DFT results

1. monoclinic Ti$_3$Pd$_7$ (11$\bar{1}$) in No. 12: DFT-r2SCAN surface energy 2.00 J/m^2
2. trigonal Ti$_3$NbAl$_2$ (11$\bar{2}$0) in No. 164: RPBE N adsorption energy (RPBE) -2.37 eV